Calculations on 3R-AgGaO2 (ε_[0001] = -0.8%, uniaxial) with LAK yield an electron effective mass m* of 0.34 m0.
With r2SCAN meta-GGA, we obtain for AlGa4PAs4 (R3m) an electron effective mass m* of 0.09 m0.
With AM05, we obtain for CsBrF2 (R-3m) an electron effective mass m* of 1.23 m0.
With r2SCAN meta-GGA, we obtain for Bi2SSe2 (C2/m) (remark: doubtful) an electron effective mass m* of 0.17 m0.
Calculations on Sr2Ta2O7 (Cmc21) (+2% biaxial strain parallel to (001)) with DFT (PBEsol) yield an electron effective mass m* of 0.73 m0.
With r2SCAN meta-GGA, we obtain for RaSrO4 (C2/m) (at 12 gigapascals) an electron effective mass m* of 0.54 m0.
Calculations on In2Al5P3As4 (R3m) with r2SCAN meta-GGA yield an electron effective mass m* of 0.34 m0.
With rev-vdW-DF2, we obtain for ScGe2BiTe5 (P3m1) (-3% biaxial strain in the (0001) plane) (remark: doubtful: two programs disagree under rev-vdW-DF2) an electron effective mass m* of 0.92 m0.
Calculations on Ca2AuO2Cl (R-3m) (+1% biaxial strain parallel to (0001)) with MS0 yield an electron effective mass m* of 0.54 m0.
With r2SCAN meta-GGA, we obtain for As3N5 (C2/c) (at 15 GPa) an electron effective mass m* of 0.31 m0.
With r2SCAN meta-GGA, we obtain for β-Ge3N4 (+2% biaxial strain parallel to (11-20)) an electron effective mass m* of 0.24 m0.
With r2SCAN+D3(BJ), we obtain for Si2H6O2S (Cmcm) (remark: doubtful: two programs disagree under rVV10) an electron effective mass m* of 1.01 m0.
Calculations on SnZnSeTe (P21/m) with r2SCAN+rVV10 yield an electron effective mass m* of 0.30 m0.
With r2SCAN meta-GGA, we obtain for CuAl3P2S2 (P-4m2) (remark: doubtful) an electron effective mass m* of 0.41 m0.
Calculations on TiSiC2 (R3m) (R3m atomic arrangement with 38% mixed pairs) with r2SCAN meta-GGA (remark: doubtful) yield an electron effective mass m* of 0.96 m0.
Calculations on MgNb2S4 (Pnnm) with r2SCAN meta-GGA (remark: doubtful) yield an electron effective mass m* of 0.59 m0.
Calculations on C4HN5 (P21/c) (+0.8% biaxial strain in the (010) plane) with rVV10 yield an electron effective mass m* of 2.51 m0.
With r2SCAN meta-GGA, we obtain for TiSi4C5 (R3m) (+2% [1-100] uniaxial strain, lateral dimensions fixed) an electron effective mass m* of 0.52 m0.
With r2SCAN meta-GGA, we obtain for ordered ZnSe0.5S0.5 (Pmc21) an electron effective mass m* of 0.16 m0.
With HSE06 hybrid DFT, we obtain for Li10Zn4O9 (P42/nmc) (+1.5% biaxial strain parallel to (001), zero out-of-plane strain) an electron effective mass m* of 0.51 m0.
With r2SCAN+SOC, we obtain for Ca3In2As4 (C2/m) an electron effective mass m* of 0.27 m0.
Calculations on CsNa2TaTeSe3 (Cm) with WC yield an electron effective mass m* of 0.91 m0.
With DFT (PBEsol), we obtain for double perovskite Ba2YSbO6 (+4.5% shear, axes [110] and [001]) an electron effective mass m* of 0.41 m0.
With TASK, we obtain for Cs4Au2AsP (Amm2) an electron effective mass m* of 0.44 m0.
With SG4, we obtain for 36H-SiC (-2.25% biaxial strain parallel to (0001), zero out-of-plane strain) an electron effective mass m* of 0.52 m0. When unstrained SiC (phase not stated) is measured, the electron mass is 0.6 m_e (mean value).
With r2SCAN meta-GGA, we obtain for Na2Ta2Se3S (P3m1) (-1% biaxial strain parallel to (0001)) an electron effective mass m* of 0.49 m0.
With r2SCAN+rVV10, we obtain for Ga2S2ClI (Pmm2) an electron effective mass m* of 0.90 m0.
With HSE06 hybrid DFT, we obtain for BaIn2SnO6 (R-3) (in the SrIn2SnO6 lattice) an electron effective mass m* of 0.35 m0.
Calculations on K2Ti4O9 (C2/m) (+2.4% uniaxial strain along [010], other dimensions held) with DFT (PBEsol) (remark: doubtful) yield an electron effective mass m* of 2.76 m0.
With DFT (PBEsol), we obtain for LaLuAl2O6 (P4/mmm) (at 3 gigapascals) an electron effective mass m* of 0.48 m0.
With r2SCAN+D3(BJ)-ATM, we obtain for thiourea (CH4N2S) phase VI (at 2 gigapascals) an electron effective mass m* of 1.67 m0.
With DFT-LDA, we obtain for MgK2SnS4 (P-42m) an electron effective mass m* of 0.31 m0.